Simulation summary

At the r2SCAN level, neutral Al_i in trigonal Al2LaSi2 (space group P-3m1) (supercell of 45 atoms) shows a maximum host-atom displacement of 0.148 Å. At the PBEsol level, neutral Gd_i in monoclinic Gd2Cl3 (gadolinium sesquichloride) (space group C2/m) (supercell of 30 atoms) shows a maximum host-atom displacement of 0.452 Å. At the r2SCAN level, neutral V_Pd (site 3 of 4) in monoclinic Pd8BaP2 (space group C2/m) (supercell of 33 atoms) shows a maximum host-atom displacement of 0.149 Å. At the r2SCAN level, neutral Ge_i in trigonal GaBaGeH (space group P3m1) (supercell of 36 atoms) shows a maximum host-atom displacement of 0.969 Å.